Calculated properties

[r2SCAN+rVV10 on rescaled PBEsol geometries] W (Im-3m), step along [-111] on the (211) surface, unreconstructed, one layer high, from the vicinal (523) surface with terraces 11.2 Å wide (remark: rough, as it depends on the slab's thickness; such dipoles came out smaller than the few measured ones): step-induced dipole moment μ per edge repeat (μ > 0 lowers the work function) = -0.031 D
[LDA on rescaled PBEsol geometries] Ir (Fm-3m), step edge parallel to [1-10] between (110) terraces, unreconstructed, one layer high, from the vicinal (7 7 -1) surface with terraces 13.4 Å wide (remark: rough, as it depends on the slab's thickness; such dipoles came out smaller than the few measured ones): step-induced dipole moment μ per edge repeat (μ > 0 lowers the work function) = -0.034 D
[LDA on rescaled PBEsol geometries] TiN (Fm-3m), square-microfaceted, densely packed step (type A) on the (111) surface, terminated by Ti atoms,, unreconstructed, one layer high, from the vicinal (335) surface with terraces 9.5 Å wide, lowest-energy edge termination in PBEsol at midway chemical potentials, whose least coordinated atom is N with 3 neighbours, with 1.3 more N atoms per period than the crystal and its terraces would have (remark: such dipoles came out smaller than the few measured ones): step-induced dipole moment μ per edge repeat (μ > 0 lowers the work function) = 0.278 D
[r2SCAN+rVV10 on rescaled PBEsol geometries] Co (P6₃/mmc), step edge parallel to [0001] between (10-10) terraces, unreconstructed, terrace ending in a close pair of planes, one layer high, from the vicinal (3-1-20) surface with terraces 6.1 Å wide, lowest-energy edge termination in PBEsol, whose least coordinated atom is Co with 7 neighbours (remark: such dipoles came out smaller than the few measured ones): step-induced dipole moment μ per edge repeat (μ > 0 lowers the work function) = 0.146 D
[PBEsol] Rh (Fm-3m), step along [1-12] on the (110) surface, unreconstructed, one layer high, from the vicinal (11 9 -1) surface with terraces 10.9 Å wide (remark: rough, as it depends on the slab's thickness; such dipoles came out smaller than the few measured ones): step-induced dipole moment μ per edge repeat (μ > 0 lowers the work function) = -0.009 D